{"compound": "TaY₃O₇", "space_group": "Cmcm", "method": "r2SCAN", "stiffness coefficient c11 [GPa]": 262, "stiffness coefficient c12 [GPa]": 100, "stiffness coefficient c13 [GPa]": 116, "stiffness coefficient c22 [GPa]": 310, "stiffness coefficient c23 [GPa]": 115, "stiffness coefficient c33 [GPa]": 331}
{"compound": "Fe4NiGe2", "space_group": "R-3m", "method": "r2SCAN", "remark": "metallic, and in good metals electrons carry most of the heat", "ratio of bulk to shear moduli (K/G)": 2.52, "longitudinal speed of sound [km/s]": 5.30, "transverse elastic wave velocity vt [km/s]": 2.70, "average sound velocity [km/s]": 3.02, "ΘD [K]": 391, "minimum lattice contribution to the thermal conductivity [W/m-K]": 1.1}
{"compound": "Cr₂Na₃P₃S₁₂", "space_group": "P2₁/c", "method": "r2SCAN", "magnetization M [Bohr magnetons per atom]": 0.00}
{"compound": "gaspéite (NiCO₃)", "method": "r2SCAN+U", "band-gap shift per unit pressure [meV/GPa]": 17.0, "calculated band gap volume deformation potential [eV]": -2.37, "calculated dE_g^dir/d ln V [eV]": -2.74, "d(log moment)/d(log volume)": 0.04, "bulk modulus of elasticity [GPa]": 139, "measured": "bulk modulus = 131 GPa"}